First-principles data

Q: What does LAK on r²SCAN geometries give for an O atom (bonded to 1 In and 2 Ga; 3.36 Å from the defect) at an O vacancy (charge +2; the missing O was bonded to 2 Ga and 1 Zn; nearest metals Ga at 1.9 Å, Zn at 2.1 Å, Ga at 2.6 Å, Ga at 3.4 Å and Ga at 3.4 Å) in In-Ga-Zn oxide (amorphous, 1:4:1 metal atomic ratio) (remark: such values missed their lab check; a learned potential made the glass; includes a lasting rearrangement of the glass)?
A: The ¹⁷O QCC (C_Q) is 4.27 MHz.